Relaxed structures from a DFT study of BH2 adsorbed on Mo(321) precovered with 1.8 acac per nm²

They can include metastable forms and reference structures, such as a clean host or a free molecule. Learned potentials proposed many of the starting structures, and made any amorphous part.

A slab (BC15H23Mo99O6), relaxed in rev-vdW-DF2 with the first 45 atoms held:
144
Lattice="13.6343 0 0 -5.9991 12.2436 0 0 0 27.5" pbc="T T F"
Mo 0 0 6
Mo 2.363 1.36 6
Mo 4.727 2.721 6
Mo 7.09 4.081 6
Mo 9.453 5.442 6
Mo -1.818 6.802 6
Mo 0.545 8.162 6
Mo 2.909 9.523 6
Mo 5.272 10.883 6
Mo 9.271 0.291 6.841
Mo 11.635 1.652 6.841
Mo 0.364 3.012 6.841
Mo 2.727 4.373 6.841
Mo 5.09 5.733 6.841
Mo 7.453 7.093 6.841
Mo -3.818 8.454 6.841
Mo -1.454 9.814 6.841
Mo 0.909 11.175 6.841
Mo 4.908 0.583 7.683
Mo 7.272 1.943 7.683
Mo 9.635 3.304 7.683
Mo -1.636 4.664 7.683
Mo 0.727 6.025 7.683
Mo 3.09 7.385 7.683
Mo 5.454 8.745 7.683
Mo 7.817 10.106 7.683
Mo -3.454 11.466 7.683
Mo 0.545 0.875 8.525
Mo 2.909 2.235 8.525
Mo 5.272 3.595 8.525
Mo 7.635 4.956 8.525
Mo 9.998 6.316 8.525
Mo -1.272 7.677 8.525
Mo 1.091 9.037 8.525
Mo 3.454 10.397 8.525
Mo 5.817 11.758 8.525
Mo 9.817 1.166 9.366
Mo 12.18 2.526 9.366
Mo 0.909 3.887 9.366
Mo 3.272 5.247 9.366
Mo 5.636 6.608 9.366
Mo 7.999 7.968 9.366
Mo -3.272 9.328 9.366
Mo -0.909 10.689 9.366
Mo 1.454 12.049 9.366
Mo 3.089 0.117 10.208
Mo 5.452 1.474 10.217
Mo 7.818 2.832 10.221
Mo 10.188 4.186 10.226
Mo -1.088 5.543 10.225
Mo 1.27 6.921 10.223
Mo 3.628 8.28 10.197
Mo 5.99 9.639 10.211
Mo -5.267 10.988 10.218
Mo 1.112 1.761 11.027
Mo -3.062 7.208 11.041
Mo -0.719 8.558 11.028
Mo 12.368 0.427 11.051
Mo 3.478 3.146 11.063
Mo 5.841 4.508 11.067
Mo 8.209 5.856 11.075
Mo 1.643 9.945 11.084
Mo 4.017 11.311 11.065
Mo 7.987 0.695 11.881
Mo 10.355 2.063 11.898
Mo -0.9 3.404 11.916
Mo 1.472 4.777 11.928
Mo 3.833 6.167 11.894
Mo 6.18 7.536 11.888
Mo 8.55 8.826 11.871
Mo -2.722 10.209 11.913
Mo -0.381 11.569 11.874
Mo 4.163 9.138 12.734
Mo 6.598 10.56 12.733
Mo -4.718 11.841 12.74
Mo 3.678 0.982 12.792
Mo 6.038 2.321 12.775
Mo 8.375 3.668 12.775
Mo 10.729 5.067 12.792
Mo -0.531 6.415 12.755
Mo 1.818 7.786 12.786
Mo 1.664 2.58 13.532
Mo 4.033 3.982 13.479
Mo 6.33 5.349 13.481
Mo 8.663 6.695 13.458
Mo -0.208 9.406 13.54
Mo 2.127 10.814 13.482
Mo 4.492 12.109 13.528
Mo 12.907 1.351 13.581
Mo -2.577 8.112 13.573
Mo 4.314 6.934 14.243
Mo -0.429 4.364 14.278
Mo 2.089 5.559 14.275
Mo 6.69 8.488 14.26
Mo -4.58 9.667 14.33
Mo -2.237 11.19 14.28
Mo 6.207 0.094 14.362
Mo 8.504 1.574 14.39
Mo 10.909 2.966 14.369
B 5.142 10.177 14.587
H 4.757 11.234 15.239
C 0.624 1.967 15.593
C -1.311 8.768 15.612
H 5.677 9.525 15.576
C 1.61 3.066 15.729
C -0.841 2.052 15.832
O 1.124 4.394 15.774
C -2.788 8.876 15.81
C -0.314 9.838 15.765
H 1.041 1.013 15.935
O 9.473 2.655 15.914
O -1.367 3.362 15.934
O -3.333 10.195 15.889
O -0.803 11.159 15.855
O 7.224 1.119 15.981
H -0.928 7.801 15.956
H 3.162 1.817 16.535
H 3.573 3.553 16.51
H 1.286 8.577 16.488
H 1.659 10.316 16.527
H 12.651 0.1 16.739
C 2.76 2.828 16.681
C 0.861 9.572 16.681
H -2.958 6.957 16.765
H 11.179 1.075 16.92
C 12.276 1.119 16.91
C -3.332 7.98 16.905
H 9.202 7.952 16.887
H 9.818 5.034 16.986
C 9.093 3.061 17.107
C 7.104 1.556 17.217
H 5.021 1.146 17.444
C 7.984 2.502 17.745
H 2.413 2.932 17.727
C 9.867 4.187 17.694
H 0.537 9.621 17.74
H 10.932 3.93 17.791
H 12.626 1.461 17.902
H -3.002 8.347 17.896
C 5.959 1.016 18.005
H 0.074 12.176 18.157
H 7.768 2.862 18.75
H 9.457 4.498 18.661
H 5.879 1.515 18.977

A slab (BC15H23Mo99O6), relaxed in rev-vdW-DF2 with the first 45 atoms held:
144
Lattice="13.6343 0 0 -5.9991 12.2436 0 0 0 27.5" pbc="T T F"
Mo 0 0 6
Mo 2.363 1.36 6
Mo 4.727 2.721 6
Mo 7.09 4.081 6
Mo 9.453 5.442 6
Mo -1.818 6.802 6
Mo 0.545 8.162 6
Mo 2.909 9.523 6
Mo 5.272 10.883 6
Mo 9.271 0.291 6.841
Mo 11.635 1.652 6.841
Mo 0.364 3.012 6.841
Mo 2.727 4.373 6.841
Mo 5.09 5.733 6.841
Mo 7.453 7.093 6.841
Mo -3.818 8.454 6.841
Mo -1.454 9.814 6.841
Mo 0.909 11.175 6.841
Mo 4.908 0.583 7.683
Mo 7.272 1.943 7.683
Mo 9.635 3.304 7.683
Mo -1.636 4.664 7.683
Mo 0.727 6.025 7.683
Mo 3.09 7.385 7.683
Mo 5.454 8.745 7.683
Mo 7.817 10.106 7.683
Mo -3.454 11.466 7.683
Mo 0.545 0.875 8.525
Mo 2.909 2.235 8.525
Mo 5.272 3.595 8.525
Mo 7.635 4.956 8.525
Mo 9.998 6.316 8.525
Mo -1.272 7.677 8.525
Mo 1.091 9.037 8.525
Mo 3.454 10.397 8.525
Mo 5.817 11.758 8.525
Mo 9.817 1.166 9.366
Mo 12.18 2.526 9.366
Mo 0.909 3.887 9.366
Mo 3.272 5.247 9.366
Mo 5.636 6.608 9.366
Mo 7.999 7.968 9.366
Mo -3.272 9.328 9.366
Mo -0.909 10.689 9.366
Mo 1.454 12.049 9.366
Mo 3.083 0.12 10.205
Mo 5.445 1.476 10.206
Mo 7.826 2.83 10.213
Mo 10.181 4.193 10.218
Mo -1.095 5.558 10.222
Mo 1.268 6.909 10.224
Mo 3.631 8.276 10.222
Mo 6.003 9.62 10.216
Mo -5.271 11.002 10.213
Mo 12.374 0.394 11.026
Mo 8.218 5.851 11.044
Mo -3.072 7.205 11.028
Mo 4.021 11.293 11.038
Mo 1.102 1.787 11.081
Mo 3.471 3.153 11.061
Mo 5.831 4.51 11.07
Mo -0.712 8.592 11.079
Mo 1.661 9.935 11.074
Mo 8.011 0.674 11.871
Mo 10.364 2.048 11.915
Mo -0.924 3.407 11.884
Mo 1.449 4.773 11.896
Mo 3.803 6.168 11.917
Mo 6.19 7.477 11.854
Mo 8.551 8.845 11.914
Mo -2.727 10.233 11.916
Mo -0.362 11.619 11.883
Mo 3.635 0.965 12.738
Mo 6.065 2.367 12.737
Mo 6.542 10.466 12.741
Mo 8.381 3.715 12.77
Mo 10.776 5.057 12.77
Mo -0.519 6.403 12.791
Mo 1.808 7.754 12.777
Mo 4.218 9.153 12.78
Mo -4.731 11.878 12.784
Mo 6.316 5.375 13.448
Mo 12.886 1.241 13.536
Mo 1.592 2.65 13.485
Mo 3.976 3.924 13.538
Mo -2.536 8.045 13.547
Mo -0.185 9.457 13.48
Mo 2.123 10.779 13.456
Mo 8.725 6.773 13.572
Mo 4.518 12.195 13.564
Mo 6.142 0.304 14.266
Mo 8.529 1.522 14.333
Mo 10.851 3.019 14.282
Mo 4.432 7.024 14.268
Mo 6.721 8.319 14.347
Mo -4.618 9.836 14.275
Mo -2.194 10.964 14.278
Mo -0.309 4.18 14.375
Mo 1.969 5.649 14.378
B 4.608 2.007 14.596
H 4.279 3.088 15.247
C 11.792 0.578 15.614
H 5.112 1.334 15.582
C -3.636 7.454 15.625
C 10.318 0.677 15.808
C 12.786 1.652 15.762
O -1.334 2.977 15.845
C 8.517 7.53 15.812
C -2.655 8.544 15.767
O -3.136 9.868 15.839
O 9.776 1.993 15.902
O 3.133 6.589 15.901
O 7.955 8.838 15.924
H 6.185 11.854 15.948
O 0.728 5.216 15.996
H 10.4 6.5 15.984
H -1.009 7.328 16.446
H 0.751 0.39 16.488
H 1.133 2.128 16.508
H -0.702 9.076 16.53
C 0.331 1.389 16.673
H 8.341 5.562 16.693
C -1.469 8.298 16.673
H 4.083 10.961 16.675
H 6.873 6.552 16.83
C 7.973 6.584 16.867
H 2.659 12.011 16.864
C 3.759 11.994 16.871
C 2.886 6.836 17.169
C 0.751 5.525 17.276
H 4.018 8.635 17.27
H -1.342 5.214 17.606
H 0.014 1.449 17.733
H -1.787 8.311 17.734
C 1.766 6.316 17.823
H 10.112 0.056 17.873
H 8.285 6.914 17.876
H 4.866 7.212 17.887
C 3.882 7.709 17.854
C -0.379 5.001 18.098
H -0.319 3.904 18.178
H 1.671 6.557 18.881
H 3.574 7.96 18.875
H -0.375 5.438 19.103

A slab (BC15H23Mo99O6), relaxed in rev-vdW-DF2 with the first 45 atoms held:
144
Lattice="13.6343 0 0 -5.9991 12.2436 0 0 0 27.5" pbc="T T F"
Mo 0 0 6
Mo 2.363 1.36 6
Mo 4.727 2.721 6
Mo 7.09 4.081 6
Mo 9.453 5.442 6
Mo -1.818 6.802 6
Mo 0.545 8.162 6
Mo 2.909 9.523 6
Mo 5.272 10.883 6
Mo 9.271 0.291 6.841
Mo 11.635 1.652 6.841
Mo 0.364 3.012 6.841
Mo 2.727 4.373 6.841
Mo 5.09 5.733 6.841
Mo 7.453 7.093 6.841
Mo -3.818 8.454 6.841
Mo -1.454 9.814 6.841
Mo 0.909 11.175 6.841
Mo 4.908 0.583 7.683
Mo 7.272 1.943 7.683
Mo 9.635 3.304 7.683
Mo -1.636 4.664 7.683
Mo 0.727 6.025 7.683
Mo 3.09 7.385 7.683
Mo 5.454 8.745 7.683
Mo 7.817 10.106 7.683
Mo -3.454 11.466 7.683
Mo 0.545 0.875 8.525
Mo 2.909 2.235 8.525
Mo 5.272 3.595 8.525
Mo 7.635 4.956 8.525
Mo 9.998 6.316 8.525
Mo -1.272 7.677 8.525
Mo 1.091 9.037 8.525
Mo 3.454 10.397 8.525
Mo 5.817 11.758 8.525
Mo 9.817 1.166 9.366
Mo 12.18 2.526 9.366
Mo 0.909 3.887 9.366
Mo 3.272 5.247 9.366
Mo 5.636 6.608 9.366
Mo 7.999 7.968 9.366
Mo -3.272 9.328 9.366
Mo -0.909 10.689 9.366
Mo 1.454 12.049 9.366
Mo 3.085 0.118 10.221
Mo 5.454 1.468 10.223
Mo 7.812 2.835 10.219
Mo 10.184 4.181 10.218
Mo -1.091 5.557 10.213
Mo 1.272 6.924 10.226
Mo 3.635 8.278 10.196
Mo 6.004 9.629 10.217
Mo -5.274 10.991 10.223
Mo 1.109 1.761 11.027
Mo 8.205 5.849 11.045
Mo -3.076 7.197 11.026
Mo 12.381 0.419 11.053
Mo 3.474 3.144 11.073
Mo 5.847 4.506 11.074
Mo -0.719 8.586 11.071
Mo 1.653 9.957 11.076
Mo 4.027 11.306 11.054
Mo 10.365 2.059 11.848
Mo 8.002 0.707 11.924
Mo -0.902 3.407 11.913
Mo 1.465 4.778 11.922
Mo 3.828 6.171 11.892
Mo 6.198 7.5 11.886
Mo 8.554 8.84 11.931
Mo -2.738 10.206 11.886
Mo -0.387 11.581 11.881
Mo 10.725 5.035 12.747
Mo 4.17 9.137 12.722
Mo 3.662 0.96 12.792
Mo 6.001 2.315 12.768
Mo 8.397 3.707 12.784
Mo -0.545 6.435 12.786
Mo 1.829 7.775 12.772
Mo 6.583 10.537 12.763
Mo -4.682 11.858 12.769
Mo 1.659 2.592 13.542
Mo 4.007 3.984 13.477
Mo 6.308 5.35 13.48
Mo -2.559 8.042 13.541
Mo -0.19 9.459 13.462
Mo 2.096 10.779 13.482
Mo 4.501 12.111 13.514
Mo 12.911 1.353 13.573
Mo 8.704 6.738 13.561
Mo 4.338 6.955 14.228
Mo 8.603 1.594 14.274
Mo 10.902 2.872 14.34
Mo -0.45 4.392 14.265
Mo 2.039 5.549 14.268
Mo 6.607 8.474 14.341
Mo -4.579 9.818 14.3
Mo 6.161 0.194 14.385
Mo -2.142 10.984 14.37
B 5.069 10.188 14.586
H 4.687 11.257 15.227
C 0.545 2.025 15.601
C 10.002 7.36 15.598
H 5.502 9.512 15.588
C 1.536 3.114 15.748
C -0.935 2.105 15.82
O 1.053 4.44 15.799
C 8.529 7.455 15.781
C -2.649 8.451 15.751
O 7.308 1.138 15.905
O -1.498 3.412 15.919
H 10.404 6.396 15.927
O 8 8.763 15.879
O -3.143 9.773 15.859
H 0.946 1.073 15.97
O -1.092 12.012 15.989
H 3.158 1.901 16.483
H -1.043 7.194 16.475
H -0.672 8.934 16.502
H 3.466 3.65 16.559
H 12.539 0.153 16.737
C 2.695 2.874 16.689
H 8.296 5.497 16.653
C -1.47 8.189 16.663
H 6.861 6.537 16.816
C 7.961 6.528 16.839
H 11.08 1.153 16.897
C 12.18 1.18 16.903
C 7.052 1.397 17.172
C 4.92 0.082 17.269
H 8.137 3.224 17.275
H -3.173 12.008 17.586
H 2.348 2.897 17.741
H -1.792 8.242 17.721
C 5.931 0.876 17.821
H 8.3 6.841 17.844
H 12.522 1.527 17.895
H 9.034 1.818 17.862
C 8.036 2.287 17.85
C -2.213 11.803 18.087
H -2.149 10.707 18.177
H 5.826 1.124 18.877
H 7.736 2.52 18.879
H 3.782 0.006 19.088
